Crystal  Symmetry  Case  Functional  Remark  Result
Pb₅S₄Te  #166  biaxially strained by +2% in the (112̄0) plane  HSE06  without LO-TO splitting  highest zone-center phonon 227 cm⁻¹
Mn₂N (manganese nitride)  #194  biaxially strained by +2.4% in the (0001) plane  r2SCAN  -  strain normal to the (0001) plane -1.288 %
CdTlP₃O₆  #146  -  PBEsol  -  formation energy -1.56 eV per atom
SrMgSe₂ (strontium magnesium selenide)  #166  biaxially strained by +1.5% in the (0001) plane  SCAN  -  theoretical band gap 2.81 eV
Rb4Li4Te3Se  I4mm  -  PBEsol  -  static dielectric constant 8.8
Ti₂BTe  #166  -  SOGGA  -  density of states within about 0.2 eV of the Fermi level 0.656 states/eV per atom; mean Fermi velocity 3.351 10⁵ m/s
pyrochlore Sc2Si2O7  Fd-3m  -  DD-r2SCANH  -  theoretical band gap 6.75 eV
CdPt₅P (cadmium platinum phosphide)  #123  -  LDA  -  formation energy -0.35 eV per atom